Calculated properties

HSE06 on r2SCAN geometries run on amorphous indium gallium zinc oxide with an atomic ratio of In:Ga:Zn = 1:3:6, Zn atom (with a share of the trapped electrons; neighbours O at 2.02, 2.03 and 2.05 Å; nearest metal Zn at 2.43 Å; 2.4 Å from the defect) at an O vacancy (charge 0; the missing O was bonded to 1 Ga and 3 Zn; nearest metals Zn at 1.5 Å, Ga at 2.2 Å, Zn at 2.4 Å, Zn at 2.6 Å and Ga at 3.1 Å) (remark: such values missed their lab check; a learned potential made the glass; it may ionize in a larger cell) finished: ⁶⁷Zn NMR quadrupolar coupling parameter C_Q = 16.6 MHz, electric field gradient asymmetry parameter = 0.84
r2SCAN+rVV10 run on Nb2O5 (amorphous), reaction Nb-O + HF → Nb-F + H-O of one molecule with one Nb-O bond, one typical bond, r = 1.9 Å, θ(Nb–O–Nb) = 106°/131° to it, nearest neighbors of attacked Nb: 6 O, of leaving O: 3 Nb (remark: this method missed its lab check on reaction energies; a learned potential made the glass; the search is unsure in glasses with a metal; the attacked bond doesn't fully break) finished: ΔE_r with respect to the isolated gas molecule and the empty glass host (exothermic if < 0) = -0.09 eV
HSE06 ΔSCF on r2SCAN+rVV10 geometries run on fluorinated monoclinic HfO2(-111) surface (18.3 F/nm²), C atom (bonded to 3 H and N; one of 6 alike) of intact adsorbed SiH(NMe2)3, surface coverage 0.76 nm⁻² (remark: not checked against measurements; the surface is metastable, as it has a lower form; a bond of the surface opens) finished: C 1s XPS chemical shift vs. gas-phase SiH[N(CH3)2]3 (C bonded to 3 H and N) = 2.03 eV
PBEsol at r2SCAN's lattice run on diamond (carbon), carbon–tin complex (C(i)–Sn(C)), charge +1, Cs symmetry, local vibrational mode: the 2nd highest of 4 found about its light atoms (remark: the defect has a further local mode, which wasn't calculated) finished: harmonic frequency ω = 1669 cm^-1
r2SCAN+rVV10 run on bare Cu(111), surface Cu atom (bonded to 9 Cu, and to Cl of the adsorbate; level with the adsorbate-free surface's top heavy atom; one of 5 alike) beside the adsorbed product of the step WCl5 → WCl4* + Cl*, coverage 1.14 per nm² (remark: may be in another magnetic state; the product may have lower forms) finished: shortest Cu–Cu bond length = 2.44 Å, upper end of the Cu–Cu bond-length range = 2.59 Å, bond length between surface Cu and adsorbate Cl = 2.33 Å
LDA run on parallel two-layer stack with GaSe (AbbA) below and CdCl2 (BcA) above, site order bottom to top, uppercase = anion, coherently strained layers (remark: not checked against measurements) finished: calculated energy band gap = 1.8 eV
r2SCAN on HSE06 geometries run on 4H-SiC [P63mc], F on C's site next to vanadium (V, which isn't a vacancy) on Si's site, 4H polytype, charge +1, spin 3/2, on the hexagonal site of C and the quasi-cubic site of Si, about C1 symmetry, nucleus: Si with 4 C at 1.86 to 1.89 Å, 3.12 Å from the atom with the most spin (remark: this charge is never the stable one; a state with opposed spins is lower; the ground state is unsure) finished: net spin within the atom's Voronoi cell = 0.018 electrons
HSE06 run on ordered Hf0.5Zr0.5O2 [Pc, no. 7], tungsten–scandium complex (W(Hf)–Sc(Hf)), alloy with ordered site occupancies, energetically preferred defect structure taken separately for each charge (remark: the supercell may bias an open shell's anisotropy; its two charges lie on unlike sites or axes; it may have changed its form; not checked against measurements) finished: CTL (+1/0) referenced to the valence band edge, +2% in-plane biaxial strain on (001) = 3.376 eV
r2SCAN-D4/SMD//B3LYP-D4 run on the aqueous cleavage of the Ga-O bond of GaCl2(H2O)-OGa(OH)2(H2O) (a cluster model of Ga2O3) by H2O2 (keeping its O-O bond), 3 further explicit waters, etchant at 1 mol/L, a path on which the metal first binds the new group (remark: this method missed its lab check; the metal has fewer neighbors than in many solids, so may react far more easily than its film; the metal may hold too few waters; ωB97M-V's barriers on metals are below measured ones; forms with a further bridge, which can be much lower, were left out) finished: ΔG‡(25 °C, largest rise from reactants or any earlier minimum) = 33.1 kJ/mol, decadic logarithm of the Eyring–Polanyi rate per bond in s⁻¹ at 25 °C with etchant at 1 mol dm⁻³ = 7.0
r2SCAN+rVV10 run on OH-terminated m-ZrO2(001) (7.5 bridging OH nm⁻²), surface O atom (bonded to 2 Zr; accepting an H bond from N; 0.8 Å below the adsorbate-free surface's top heavy atom) beside reacted Hf(NMe2)4 (turned into C8H26HfN4 (with H2 from the slab, on O)), surface coverage 0.93 nm⁻² (remark: other products may be lower) finished: shortest O-Zr bond distance = 1.98 Å, O-Zr bond length (max) = 2.03 Å, acceptor···H separation in the H bond accepted from N–H = 1.77 Å
rev-vdW-DF2 run on Pd in place of one Ni atom 2.1 Å below the Al/Ni-terminated NiAl(110) surface (remark: this method missed its lab check on pure metals) finished: incorporation energy of Pd in place of Ni with respect to crystalline Pd and ferromagnetic crystalline Ni = -0.27 eV, segregation energy ΔE_seg referenced to a like site 4.2 Å beneath the surface (negative values favour this site) = -0.09 eV
optB88-vdW//rev-vdW-DF2 run on SiH3CH3 adsorbed on Si-terminated C54-TiSi2(111) precovered with 10.3 CH3 per nm², 1.36 nm² cell (remark: the same calculation in rev-vdW-DF2 missed its lab check on clean surfaces; the surface itself rearranges; the layer rearranges into a lower form than its reference; the layer has a lower arrangement that the search missed; may include a further rebuilding of the surface) finished: adsorption energy E_ads (negative = bound) = -0.35 eV
r2SCAN+rVV10 run on C on an outer N site in free-standing monolayer MoSi2N4 (remark: a shallow level, mostly set by the cell's size; depends on the cell's size; such values missed their lab check) finished: (0/−1) charge transition level above the VBM = 0.39 eV, (0/−1) charge transition level below the CBM = 1.51 eV, position of the 0/-1 defect transition level relative to E_vac = -5.08 eV
RPBE on r2SCAN geometries run on amorphous Ni50Ta50 with one Ni atom replaced by Re, mean value over the sites sampled (remark: not checked against measurements; a learned potential made the glass; only 2 sites gave a value; sites were chosen for an easy hop of the host's atom) finished: E_bind to an adjacent Ni vacancy (> 0 for attraction) = 0.22 eV, E_m (hop into adjacent Ni vacancy) = 1.33 eV
r2SCAN ΔSCF run on amorphous In-Ga-Zn oxide (In:Ga:Zn = 3:1:1), O atom (neighbours Ga at 1.84 Å (which has 4 O), Ga at 1.86 Å (4 O), In at 2.13 Å (5 O); 2.41 Å from the defect) at an O vacancy (charge +2; the missing O was bonded to 2 In and 1 Ga; nearest metals Ga at 2.1 Å, In at 2.2 Å, In at 2.3 Å, In at 3.1 Å and Zn at 3.4 Å) (remark: not checked against measurements; a learned potential made the glass; without the cell's charged background, about 0.2 eV higher per unit of positive charge) finished: ΔBE(O 1s) relative to the O mean in the defect-free film = 0.61 eV
PBEsol with a finer k-mesh on r2SCAN+rVV10 geometries run on orthorhombic (Pca2_1) ZrO2(001) ferroelectric capacitor with Ti-terminated TiN(111) electrodes at zero bias, 8 cation planes thick, rock-salt TiN strained to fit the film, abrupt single-domain model, polarization counted from cubic fluorite, with 1 O removed for each outermost cation at its top interface, polarized toward the top interface (remark: the same calculation in HSE06 missed its lab check; a band edge is near the Fermi level in r2SCAN+rVV10, so carriers may spill into the film; electrons in the film probably pin an interface's barrier; the film became distorted at an interface) finished: electron barrier Φ_e at the interface with negative bound polarization charge = 0.74 eV, Φ_n (P pointing toward the interface) = 0.16 eV, hole Schottky barrier height with polarization pointing away from the interface = 3.12 eV, p-type Schottky barrier with polarisation pointing towards the interface = 3.70 eV
HSE06 ΔSCF on r2SCAN+rVV10 geometries run on hydroxyl-covered hexagonal La2O3(0001) bearing 10.0 OH groups per square nanometer, surface O atom (bonded to 3 La, and to Hf of the adsorbate; 0.3 Å below the adsorbate-free surface's top heavy atom) beside the adsorbed product of the step O-Hf(NEtMe)3* + H2O → O-Hf(NEtMe)2(OH)* + HNEtMe (earlier: Hf(NEtMe)4 binds at O-H and loses NEtMe as HNEtMe), surface coverage 0.83 nm⁻² (remark: its lab check passed, but had no case like this; one of several forms of this termination; the surface is metastable, as it has a lower form; the substrate's O line converged slowly; the product may have lower forms; a little less sure, as it converged slowly) finished: XPS chemical shift of O 1s from the substrate component = 0.41 eV
harmonic transition-state theory on RPBE//rev-vdW-DF2 run on decomposition of surface-bound CH3NCH2 to surface-bound CH2NCH2 and hydrogen adatom on Pt(111) finished: log10(k_1/s⁻¹), forward step, T = 200 °C = 6.6, log10(k_1/s⁻¹), forward step, T = 300 °C = 7.8, log10(k_1/s⁻¹), forward step, T = 400 °C = 8.6, log10 of the reverse rate coefficient in s⁻¹ per surface site at 300 °C, for unit coverages of the reacting species = 7.4, log10 of the probability of reaction per surface impingement from the gas at 300 °C = -7.2
RPBE run on Ge DB backed by three Ge atoms near the Ge(001)/Al2O3 interface, 0.6 Å into the Ge from interface 2, the lower (001) face of Ge against Al2O3, total charge 0, reaction: Ge• + HCl → Ge-Cl + H (remark: one path at one site in one model; not checked against measurements) finished: E(separated products) − E(separated reactants) = 2.62 eV
r²SCAN run on B substituting for Si at the Σ9 (221)[1-10] symmetric tilt grain boundary in diamond-cubic Si, in charge state -1, with 1.33 nm² of boundary area per solute atom (remark: not checked against measurements; no finite-size charge correction) finished: segregation energy at the most stable site, relative to a substitutional site in bulk Si (negative = favorable segregation) = -0.18 eV
ωB97M-V/SMD//B3LYP-D4 run on reaction HBr + Zn(OH)(TeH)(H2O)2 → ZnBr(OH)(H2O)2 + TeH2 in aqueous solution, purely implicit solvation in pure water, undissociated molecules at 1 M (remark: checked against only a few measurements) finished: reaction free energy at 25 °C = -50.1 kJ/mol, E_el(products) − E_el(reactants) = -48.5 kJ/mol
transition-state theory on PBEsol run on isolated Au adatom on Rh(111) under 3% biaxial compressive strain (remark: not checked against measurements; only a scale, as the barrier is under 3 kT) finished: k_hop per path along the easiest direction (T = 250 °C) = 7.5e+10 s⁻¹, k_hop per path along the easiest direction (T = 400 °C) = 1.4e+11 s⁻¹
r²SCAN run on amorphous Ga-Zn oxide (Ga:Zn = 2:1), Ga atom (bonded to 4 O; 2.34 Å from the defect) at interstitial H (charge -1; as H on metal; nearest metals Ga at 1.6 Å, Zn at 2.1 Å, Ga at 2.3 Å, Ga at 2.9 Å and Ga at 3.1 Å) (remark: not checked against measurements; a learned potential made the glass; usually not the lowest form at this charge; includes a lasting rearrangement of the glass; without the cell's charged background, about 0.2 eV higher per unit of positive charge; with the core hole its sign may differ) finished: Ga 1s XPS binding energy shift (initial-state approximation) referenced to the mean of all Ga sites in the defect-free film = -0.10 eV, initial-state ΔBE(Ga 1s) vs. the same atom without the defect = 0.05 eV
r2SCAN ΔSCF on HSE06 geometries run on Si3N4/Si(001) interface, Si atom (bonded to 4 N at 1.72 to 1.78 Å; 2.7 Å from the defect's centre; 3.8 Å into the amorphous Si3N4 from the interface) at an N vacancy (charge +1; 1.6 Å into the amorphous Si3N4 from the interface) in a stack (remark: atoms' shifts narrowly missed their lab check; one small model of the interface; the frozen core made Si's shifts 12% too large in test molecules) finished: Si 2p CLS vs. the same atom with the defect absent = 0.53 eV
ωB97M-V//r2SCAN+rVV10 run on LaF3(0001), ligand transfer F* + AlCl(CH3)2 → Cl* + AlF(CH3)2, which hands Cl to a top La atom (originally bonded to 9 F; already with 2 Cl in place of as many F), 1.33 nm² cell (remark: r2SCAN+rVV10 missed its lab check on barriers; a higher saddle may lie on the way; a lower path may exist; the saddle may be that of another motion) finished: forward activation barrier starting from the adsorbed reactant = 0.55 eV, transition-state energy relative to the separated reactants = -1.33 eV, reverse reaction barrier with the products still adsorbed = 1.02 eV
LAK with a full core hole on r2SCAN geometries run on amorphous In-Ga oxide (In:Ga = 1:1), O atom (neighbours Ga at 2.01 Å (which has 4 O), In at 2.17 Å (5 O), In at 2.19 Å (6 O), In at 2.22 Å (5 O); 1.63 Å from the defect) at an O vacancy (charge +2; the missing O was bonded to 4 In; nearest metals In at 2.1 Å, In at 2.2 Å, In at 2.2 Å, In at 2.2 Å and Ga at 3.4 Å), 1 eV broadening, energy scale calibrated to ZnO's measured peak (remark: not checked against measurements; a learned potential made the glass) finished: absolute height of the 1st of 4 peaks in the oxygen K-edge absorption spectrum = 1.21 Mb, peak absorption cross section at the oxygen K edge (2nd peak out of 4) = 0.81 Mb, O K-edge NEXAFS cross section at the 3rd of 4 maxima = 0.49 Mb, peak absorption cross section σ_peak at the oxygen K edge (4th peak out of 4) = 0.36 Mb
r²SCAN run on Mo3Al [Pm-3n, no. 223], unsupported Ø 0.56 nm nanowire with [100] axial orientation, made, 8 atoms per unit cell, composition Al2Mo6, T = 300 K, transport along the wire axis (remark: not checked against measurements; another spin state competes) finished: ballistic conductance at E − E_F = -0.2 eV = 4.71 G₀, ballistic conductance at E − E_F = -0.1 eV = 4.90 G₀, ballistic conductance at E − E_F = +0.1 eV = 4.35 G₀, ballistic conductance at E − E_F = +0.2 eV = 5.58 G₀
rev-vdW-DF2 run on a bilayer of H-MoSTe (S-Mo-Te from the bottom) on H-MoSTe (Te-Mo-S from the bottom) in AbA AbA stacking, sites lettered from the bottom, anions in capitals (remark: not checked against measurements; sensitive to the choice of valence shells) finished: total energy relative to the AbA BcB configuration = 89.47 meV per unit cell, interlayer distance between facing atomic planes = 3.585 Å
r2SCAN+rVV10 on rescaled rev-vdW-DF2 geometries run on ferromagnetic Ni(100) surface with one top-plane Ni atom replaced by As (remark: the same calculation in rev-vdW-DF2 missed its lab check on pure metals) finished: E_f(As_Ni) vs. AsH3(g) − 3/2 H2(g) and FM solid Ni = -2.51 eV, segregation energy ΔE_seg referenced to a like site 5.2 Å beneath the surface (negative values favour this site) = -1.42 eV
r2SCAN + one-dimensional multiphonon theory with HSE06 coupling run on InGaZnO4 (IGZO) [P2/m, no. 10], vacancy–aluminum complex (V(Zn)–Al(Zn)), ordered cation arrangement, net magnetization 1 μB (q = +2), 0 μB (q = +1) (remark: one charge is never the lowest (negative U); from an extrapolated curve; other routes probably dominate; such values missed their lab check badly, and real capture can be far faster) finished: electron trapping cross-section at 300 K, direct multiphonon mechanism, trap charge +2 before capture = 5.4e-15 cm²
r²SCAN run on amorphous indium gallium zinc oxide with an atomic ratio of In:Ga:Zn = 1:4:1, O atom (bonded to 3 Ga; 3.75 Å from the defect) at interstitial H (charge -1; as H on metal; nearest metals Ga at 1.7 Å, Zn at 1.8 Å, Ga at 2.8 Å, Ga at 3.0 Å and Ga at 3.1 Å) (remark: not checked against measurements; a learned potential made the glass; usually not the lowest form at this charge; without the cell's charged background, about 0.2 eV higher per unit of positive charge; with the core hole its sign may differ) finished: O 1s XPS binding energy shift (initial-state approximation) referenced to the mean of all O sites in the defect-free film = 0.24 eV, initial-state ΔBE(O 1s) vs. the same atom without the defect = -0.05 eV
HSE06 run on beta-silicon nitride [P6_3/m, no. 176], hafnium–carbon complex (Hf(Si)–C(Si)), spin magnetic moments of 0 and 1 μB in charge states 0 and -1, respectively (remark: such values missed their lab check) finished: energy released on relaxing charge state 0 from the equilibrium geometry of charge state -1 to its own = 1.04 eV, mean number of phonons emitted (Huang–Rhys factor) on relaxing in charge state 0 from the charge -1 geometry = 18, effective phonon energy ħΩ in charge state 0, along the 0/-1 configuration coordinate = 50 meV, energy released on relaxing charge state -1 from the equilibrium geometry of charge state 0 to its own = 0.78 eV, mean number of phonons emitted (Huang–Rhys factor) on relaxing in charge state -1 from the charge 0 geometry = 15, effective phonon energy ħΩ in charge state -1, along the 0/-1 configuration coordinate = 44 meV